Computed values

At the HSE06-D3(BJ)//r²SCAN+rVV10 with a CCSD(T) cluster correction level, the reaction O-SiCl3* + N2H4 → O-SiCl2(NHNH2)* + HCl (co-reactant's ligand exchange; following O-H* + SiCl4 → O-SiCl3* + HCl; the grafted Si is bonded to one O of the surface) on α-cristobalite SiO₂(101) with a single-silanol density of 4.9 nm⁻² (1.63 nm² supercell) (remark: r2SCAN+rVV10 missed its lab check on barriers; a lower path may exist) shows an activation energy from the adsorbed state of 0.97 eV, a transition state energy E_TS referenced to the non-interacting reactants of -0.02 eV, an E_a,rev (from adsorbed products) of 0.33 eV and an overall ΔE‡ including the desorption step (greatest rise from any state to any that follows it) of 1.01 eV. At the HSE06 on r²SCAN geometries level, crystalline AlP (F-43m) containing 6.25 Se_P impurities per hundred P sites (1.5×10²¹ cm⁻³) (periodically doped with neutral impurities, r2SCAN cell parameters from before doping, excluding SOC) (remark: this method missed its lab check) shows a height of the Fermi level above the valence band top of 2.794 eV, an electron optical effective mass of 0.425 mₑ and an unscreened free-carrier plasma energy of 2.22 eV. At the r²SCAN+rVV10 level, the etch step (*N)2SiF2 + HF(g) → (*N)SiF3 + *NH (HF breaking the Si-N back bond; once the site has reacted with 1 HF; the site also has a dative bond to *NH2) on β-Si₃N₄(0001) surface with 6.0 OH groups and 6.0 NH groups per nm² (1.50 nm² surface cell) (remark: not checked against measurements; the surface is metastable, as it has a lower form) shows a ΔE_ads prior to reaction (< 0 when bound) of -0.75 eV and an energy of the product state with respect to the non-interacting reactants of -1.06 eV. According to r2SCAN, wurtzite ZnO with Ce on 2.08% of the cation sites and compensating vacancies on 2.08% of the cation sites (stress-free, one quasi-random Zn46CeO48 cell) (remark: not checked against measurements) has a longitudinal acoustic velocity along c (open circuit) of 6.33 km/s. At the r²SCAN+rVV10 level, rutile-structured TiO₂ with 1 gadolinium substituted for titanium and 1 interstitially incorporated hydrogen per 16 formula units (lowest-energy configuration in the search, zero-stress geometry, symmetry P1, a ≤ b along the parent rutile axes) (remark: this method missed its lab check; the rutile cell can't hold a distortion that may lower it; the cell is polar, so this may be a frozen ferroelectric's response; undoped rutile TiO2 comes out much too soft) shows a soft phonon frequency for polarization along a of 51 cm⁻¹, a frequency of the soft mode polarized along b of 55 cm⁻¹, a soft-mode frequency along the c axis of 82 cm⁻¹, a relative contribution of the soft mode to the lattice dielectric constant along a of 0.12, a b-axis soft-mode contribution normalized to the b-axis ionic dielectric constant of 0.27 and a ratio of the soft-mode dielectric strength to the ionic permittivity along c of 0.26. According to r²SCAN on r²SCAN+rVV10 geometries, a C atom (in C3H9Si; bonded to 3 H and Si, and to Ta of the surface; one of 2 alike) of the adsorbed product of the step SiHMe3 → SiMe3* + H* on adsorbate-free Ta(110) (0.81 nm⁻² coverage) (remark: the product may have lower forms) has an atoms-in-molecules (AIM) charge on C in the ground state of -0.74 e, a Bader charge of C with the core hole (hole charge included) of -1.41 e and a number of electrons gained by the adsorbate on core-hole formation from Bader analysis, which overestimates the charge transfer of 0.58. At the HSE06 level, Hf on the La site next to Zr on the La site in hexagonal La₂O₃ (space group P-3m1, trigonal) (charge +1, spin 1/2, about Cs symmetry, nucleus: La with 7 O at 2.39 to 2.65 Å, 4.0 Å from the atom with the most spin, mean of 2 alike) (remark: this charge is never the stable one; the isotropic part lacks core polarization) shows a ¹³⁹La isotropic hyperfine coupling constant of 19.3 MHz and an anisotropic HF constant b of ¹³⁹La (defined by A∥ = a + 2b) of 0.49 MHz. At the rev-vdW-DF2//r²SCAN+rVV10 level, Ge(100)-(2×1), with one H on each dimer atom, after replacing 1.6 H per nm² by Br (1.28 nm² cell) (remark: r2SCAN+rVV10 missed its lab check on level shifts) shows a shift of the vacuum level from the unmodified surface, relative to the potential deep in the slab of 0.52 eV. According to binary-encounter-Bethe (BEB) theory on Hartree-Fock orbitals with an ωB97M-V threshold, gaseous SiH(OH)2 (name: hydridodihydroxosilicon) (remark: this method missed its lab check) has a maximum of the total ionization cross section σ_ion(E) for electron collisions of 6.71 Å². At the r²SCAN on HSE06 geometries level, a W interstitial in sapphire (Al₂O₃) (charge +2, spin 1, about S6 symmetry, nucleus: O with 4 Al at 1.89 to 2.17 Å and 1 W at 2.08 Å, 2.08 Å from the atom with the most spin, mean of 6 alike) shows a C_Q(¹⁷O) of 1.36 MHz and a spin density integrated over the atom's Voronoi cell of 0.081 electrons. According to HSE06 on r²SCAN+rVV10 geometries, polar o-HfO₂ with 3.12% of the cations replaced by Be and 1.56% of the O sites left vacant as compensation (Hf₃₁BeO₆₃ SQS supercell, one configuration, matched to the polar phase's (111) plane at 0% biaxial strain, own lowest-energy orientation) (remark: not checked against measurements) has a relative energy (polar Pca2_1 film = 0) of 0.0 meV per formula unit. According to r²SCAN+rVV10, wurtzite AlN with Sr on 8.33% of the cation sites and Si on 8.33% of the cation sites (stress-free, one quasi-random Al40Sr4Si4N48 cell, uniform polarization reversal through the layered hexagonal structure) has a V_TS per cation of 20.81 Å^3, a saddle-point c/a ratio of 1.266 and a calculated VBM–CBM gap (at the transition state) of 3.1 eV.